Simulation summary

## amorphous Si-Ba-Mg-O-N (cation ratio Si:Ba:Mg = 55:40:5, N/(N+O) = 0.42)
r2SCAN+rVV10 results
remark: a learned potential made the glass
density: 4.247 g/cm^3
tensile modulus: 80.1 GPa
cation coordination number (mean): 5.30
average bond length: 2.328 Å
ΔE_form: -2.31 eV/atom